{"compound": "Sc2YLaO6", "space_group": "P4/mmm", "method": "PBEsol", "hole effective mass (harmonic mean over directions) [m_0]": 0.693}
{"compound": "YLi2NaP2", "space_group": "P-3m1", "method": "PBEsol", "elastic Debye temperature θ_D [K]": 498.8}
{"compound": "germanium disulfide-II", "measured": "GeS2 (amorphous): optical gap 3.07 eV (298 K, Tauc gap)", "method": "B3PW91", "theoretical energy gap [eV]": 4.02}
{"compound": "NbTiO4", "space_group": "C2/m", "method": "SevenNet-0 (machine-learned potential)", "remark": "without LO-TO splitting", "ω_max(Γ) [cm-1]": 559}
{"compound": "PbCa2Cl6", "space_group": "P-31m", "method": "PBEsol+D3(BJ)", "single-crystal elastic constant C13 [GPa]": 16.51, "single-crystal elastic constant C33 [GPa]": 26.70, "single-crystal elastic constant C44 [GPa]": 9.69, "Voigt-Reuss-Hill Poisson ratio ν_VRH": 0.306}
{"compound": "Mo5Co3Ni2", "space_group": "Cm", "system": "at 10 GPa", "method": "vdW-DF2", "average DOS within approximately ±0.2 eV of the Fermi level [states/eV per atom]": 1.098}
{"compound": "Al7Ni2Co3Pt2", "space_group": "P2/m", "method": "vdW-DF2", "theoretical energy gap [eV]": 0.00}
{"compound": "Cr4ZrHf", "space_group": "P-3m1", "method": "MACE-MPA-0 (machine-learned potential)", "min. optical phonon freq. at Γ (imag. as negative) [cm-1]": 82.21}